Calculations on CaPtAs (space group I41md, no. 109) with DFT-r2SCAN yield an interband ε2 (0.5 eV) of 48, an interband ε2 (0.75 eV) of 23, an interband ε2 (1 eV) of 19, an interband ε2 (1.25 eV) of 25, an interband ε2 (1.5 eV) of 20 and an interband ε2 (2 eV) of 11.